Simulation summary

Crystal	Symmetry	System	Functional	Lowest optical phonon at the zone centre (negative if imaginary) [cm⁻¹]
Ti₂ZnGe₃	Amm2	(100) in-plane biaxial strain of +2%, no out-of-plane cell relaxation	r²SCAN	79.59
HfSc3Ni2	Fmm2	-	r²SCAN	82.59
Rh₂Ni₂Mg₃In	Fmmm	(100) plane strained biaxially by +1.5%	r²SCAN	71.56
MgZrIrIn	F-43m	+1.5% biaxial strain in the (001) plane	GGA-PBEsol	126.3